Computed values

According to PBE, ordered Ta0.5Nb0.5Ni3 (Pmm2, No. 25) ((100)-plane biaxial strain: +1.5%) has a cell parameter a of 4.203 angstrom, a b-axis length of 5.190 angstrom, a c-axis lattice parameter of 4.620 angstrom, a D_calc of 10.31 g/cm³, a mean nearest-neighbour (NN) spacing of 2.572 angstrom and a shortest center-to-vertex distance in the Ta coordination polyhedron of 2.599 angstrom.

According to PBEsol, CN2Zr3 (P-3m1, No. 164) ((11-20)-plane biaxial strain: +1.5%) has a cell parameter a of 3.282 angstrom, a c-axis lattice parameter of 8.055 angstrom, a D_calc of 7.018 g/cm³, a mean nearest-neighbour (NN) spacing of 2.289 angstrom, a shortest center-to-vertex distance in the N coordination polyhedron of 2.279 angstrom and a largest N–ligand distance in the first coordination shell of 2.370 angstrom.